Calculated properties

Q: What does r2SCAN-D4//ωB97X-D3(BJ) give for the reaction GaCl(g) + e⁻ → Ga⁺(g) + Cl⁻(g) + e⁻ (remark: not checked against measurements)?
A: The thermochemical threshold E<sub>th</sub>(0 K) is 7.39 eV.

Task: estimate the ωB97M-V//ωB97X-D3(BJ) result for SiH<sub>2</sub>(PH<sub>3</sub>) → SiH<sub>2</sub> + PH<sub>3</sub> (gas phase) (remark: not checked against measurements).
Answer: BDE at 0 K 0.92 eV

Task: estimate the ωB97M-V//ωB97X-D3(BJ) result for the gas-phase abstraction Ru(cymene)(chd) + H → Ru(cyclo[C(C(CH3)2)CHCHC(CH3)CHCH])(chd) + H2 (chd: 1,3-cyclohexadiene, cymene: p-cymene) (remark: this method missed its lab check on transition metals' reaction enthalpies).
Answer: H(products) − H(reactants) at 298 K -60.7 kJ mol⁻¹, molar Gibbs energy change on reaction at 100 °C and a pressure of 1 bar -73.5 kJ mol⁻¹, molar Gibbs energy change on reaction at 200 °C and a pressure of 1 bar -77.0 kJ mol⁻¹, molar Gibbs energy change on reaction at 300 °C and a pressure of 1 bar -80.4 kJ mol⁻¹ and molar Gibbs energy change on reaction at 400 °C and a pressure of 1 bar -83.8 kJ mol⁻¹

Task: estimate the r2SCAN+rVV10 result for one Ar atom in SiO<sub>2</sub> glass with six Si atoms per OH group (represented by Si<sub>36</sub>O<sub>75</sub>H<sub>6</sub>) (remark: not checked against measurements; the glass is a bond-switching model).
Answer: median lowest-site insertion energy E<sub>ins</sub> (5 cells, free-gas reference, negative = bound) -0.26 eV and ZPE-corrected solution energy at the most stable site (relative to the free gas, negative if bound, median of 5 cells) -0.25 eV